First-principles data

L10 PdAu(110) slab, 10.0-Å-thick slab; DFT-PBEsol; average nearest-neighbor distance: 2.796 Å; extent of the slab's atomic coordinates along the surface normal: 8.035 Å; smallest interatomic separation: 2.777 Å
MgCoO2 (Pmn21), (100) surface, 4.9 Å film; DFT-r2SCAN (remark: not the ground state; doubtful: it includes the strain energy of another functional's geometry); E_surf: 1.28 J m⁻²